Computed values

Ag8ZnGa2 (No. 12) by r²SCAN → N_4d(E_F) of Ag in states/(eV·Ag atom) 0.042, N_3d(E_F) of Zn in states/(eV·Zn atom) 0.004, N_4s(E_F) of Ga in states/(eV·Ga atom) 0.087, N_4p(E_F) of Ga in states/(eV·Ga atom) 0.46
Ba2SrCaAu (No. 123) by r²SCAN → N_5d(E_F) of Ba in states/(eV·Ba atom) 0.80, N_4d(E_F) of Sr in states/(eV·Sr atom) 0.56, N_3d(E_F) of Ca in states/(eV·Ca atom) 0.52, N_5d(E_F) of Au in states/(eV·Au atom) 0.026